Formula; Symmetry; Theory; Formation energy from the elements [eV/atom]
Hf5NbAl2C4; P3m1; PET-OMAD-S (machine-learned potential); -0.81